Computed values

HgZn3S3Te (Cm) by MACE-MPA-0 (machine-learned potential) -> bulk modulus B0 49 GPa